Computed values

* MoTe₂ [P2₁/m], sheet, 2 layers thick: rev-vdW-DF2 cleaving energy 0.4 J/m2
* IrCu₂ [P-3m1], neutral Ir vacancy (V(Ir)), biaxial ε∥ = -1.5% in (0001) ({111} in cubic indices), 27 atoms/cell, Cu-rich chemical potentials: vdW-DF2 (remark: doubtful: it includes the strain energy of another functional's geometry) energy of formation 0.6 eV
* SrAl₃Ga [I-4m2]: rev-vdW-DF2 (remark: doubtful: it includes the strain energy of another functional's geometry) E_mix (ref. SrAl₄ and SrGa₄, both I4/mmm) 7.677 meV per atom
* alpha-Sc(10-11) slab, thickness t = 5.0 Å: DFT-PBEsol (remark: doubtful: the average over energy may be far from the value at the Fermi level itself, and can even change the other way) DOS within ~0.2 eV of EF 2.279 states/eV per atom
* CuSnO₂ [P4mm], sheet, 4 layers thick: rev-vdW-DF2 (remark: doubtful) DOS within ~0.2 eV of EF 0.332 states/eV per atom
* InGaN₂ [P3m1], neutral Ga vacancy (V(Ga)) (site 1 of 3), calculated in a cell of 36 atoms: DFT-PBEsol avg. 1NN radial relaxation around the defect (+ outward, − inward) 0.351 Å, largest displacement magnitude among host-lattice atoms 0.402 Å
* Ti₅Te₂Se₂ [C2/m]: PET-OMat-S (machine-learned potential) shear modulus (VRH average) 44.10 GPa, VRH-averaged elastic modulus E 108.6 GPa
* MgZn2-type W₂Ni₃Si, substitutional Nb impurity at the W site (Nb(W)), x_Nb = 25%: LAK DOS within ~0.4 eV of EF 0.952 states/eV per atom
* InSc₃N₄ [Pmm2], neutral N vacancy (V(N)) (site 3 of 4), calculated in a cell of 32 atoms: HSE06+D3(BJ)-ATM (remark: doubtful) cell spin magnetic moment 0.250 Bohr magnetons, maximum local spin moment 0.011 Bohr magnetons
* Sr₃Zr₂SnO₉ [Cmmm]: rigid-ion Morse (force field) mean atomic volume 14 A^3/atom
* HfTiGe₂Si₂ [F222]: DFT-r2SCAN mean atomic volume 16 A^3/atom
* Hf3S4Se2 [C2/m], sheet, 2 layers: DFT (LDA) E_vac − E_CBM 5.4 eV
* SbInSeTe2, neutral Te-on-Se antisite in a sheet, 35-atom cell: DFT-PBEsol vertical distance between the top and bottom atoms 6.895 Å, avg. 1NN radial relaxation around the defect (+ outward, − inward) 0.094 Å, largest displacement magnitude among host-lattice atoms 0.156 Å
* CoPt2Ni3 [C2/m], (100) surface, 12.8 Å film: DFT-PBE magnetization M 0.8 μB/atom
* Cd₂HgTe₃(100) slab [I-4m2], thickness t = 4.7 Å: HSE06@PBE ionization energy 5.7 eV
* Mn₃As₂ [C2/m]: DFT-PBEsol average distance from Mn to its 8 nearest neighbors 2.504 Å